The Ba_Hf–Li_i center in monoclinic hafnium oxide (charge -1, atom: Li with 5 O at 1.83 to 2.27 Å and 4 Hf at 2.62 to 2.78 Å, part of the defect) was studied in HSE06 ΔSCF on r2SCAN geometries (remark: such values missed their lab check, which had only other elements), where its Li 1s BE shift referenced to the lithium-on-hafnium defect with charge -3 equals 0.34 eV.
The Pt_Si–Li_i center in diamond cubic silicon (charge +1, atom: Li with 9 Si at 2.44 to 2.73 Å and 1 Pt at 2.55 Å, part of the defect) was studied in PBEsol ΔSCF on r2SCAN geometries (remark: such values missed their lab check, which had only other elements; the ground state's spin is unsure; one k-point can split like atoms by about 0.3 eV), where its Li 1s core-level shift with respect to the lithium interstitial in the +1 charge state equals -0.66 eV.
The Li_Ga–Va_N center in wurtzite gallium nitride in P6_3mc (charge +1, atom: Li with 3 N at 1.93 to 1.94 Å, part of the defect) was studied in HSE06 ΔSCF on r2SCAN geometries (remark: such values missed their lab check, which had only other elements), where its Li 1s BE shift referenced to the lithium-on-gallium defect with charge -2 equals 1.67 eV.